DFT results

Crystal, Symmetry, measured, Theory, Remark, Result
KTaO3, Cmmm, "KTaO3 (cubic perovskite, Pm-3m): band gap = 3.62 eV (286 K, second of two analyses of same data, Faraday effect)", DSH, -, calculated electronic band gap 4.74 eV
CaY2O4, Cmcm, -, DFT (r2SCAN), -, "frequency of the lowest Γ-point optical mode (negative values denote imaginary frequencies) 33.11 cm⁻¹; mean κ_lat (T = 300 K) 5.375 W/(m K); κl,avg (300 K, no isotope scattering) 5.385 W/(m K)"
BaSc2Te4, Cccm, -, DFT (LDA), doubtful: it includes the strain energy of another functional's geometry, E_form -1.18 eV per atom
MgHgS2, I-42d, -, DFT-PBEsol, -, C13 52.74 GPa; C33 73.75 GPa; C44 24.92 GPa; Poisson's ratio νH in the Hill approximation 0.369; longitudinal wave speed cL in a polycrystal 4.008 km/s; transverse wave speed cT in a polycrystalline solid 1.823 km/s